Within LAK on r2SCAN geometries, an In atom (neighbours O at 2.10, 2.11, 2.14 and 2.14 Å; nearest metal In at 2.93 Å; 1.91 Å from the defect) at an O vacancy (charge +1; the missing O was bonded to 2 In and 1 Zn; nearest metals In at 1.9 Å, In at 1.9 Å, Zn at 2.9 Å, Zn at 3.4 Å and Ga at 3.6 Å) in amorphous InGaZnO4 (remark: not checked against measurements; a learned potential made the glass; the isotropic part lacks core polarization; this form is never the stable one in HSE06) is found to have an a_iso(¹¹⁵In) of 1082 MHz, a smallest-magnitude principal value of the ¹¹⁵In hyperfine tensor of 991 MHz, a ¹¹⁵In hyperfine coupling tensor principal component (intermediate in magnitude) of 994 MHz and a largest-magnitude eigenvalue of the In-115 hyperfine matrix of 1263 MHz.